(10-1) monoclinic double perovskite strontium gadolinium tantalate surface
functional: r2SCAN
surface formation energy: 1.16 J/m²

(011) BaSi7P10 surface (P1)
functional: r2SCAN
remark: may be polar
surface formation energy: 0.86 J/m²

ScTi4N5 (scandium titanium nitride) (I4/m), (310) facet
functional: r2SCAN
surface formation energy: 1.46 J/m²

(001) chromium metaphosphate surface (Cc)
functional: r2SCAN+U+rVV10
remark: may be polar
surface formation energy: 1.31 J/m²